| compound | system | theory | remark | initial-state contribution to the O 1s binding energy shift from the average over O atoms in the defect-free film [eV] | O 1s binding energy shift without final-state effects, relative to the same atom in the absence of the defect [eV] |
|---|---|---|---|---|---|
| glassy InGaZnO4 | O atom (bonded to 1 Ga and 2 Zn; 3.82 Å from the defect) at interstitial H (charge +1; as a hydroxyl; nearest metals Zn at 2.3 Å, Zn at 2.6 Å, Zn at 2.6 Å, Zn at 2.7 Å and Ga at 2.8 Å) | r2SCAN meta-GGA | not checked against measurements; a learned potential made the glass; without the cell's charged background, about 0.2 eV higher per unit of positive charge; with the core hole its sign may differ | -0.67 | -0.09 |